First-principles data

Task: estimate the r²SCAN result for ilmenite-type magnesium metastannate.
Answer: bulk modulus B 160 GPa

Q: What does HSE give for monoclinic Cr$_{4}$Nb$_{9}$S$_{16}$ (chromium niobium sulfide) (C2, #5)?
A: The calculated energy band gap is 0.28 eV.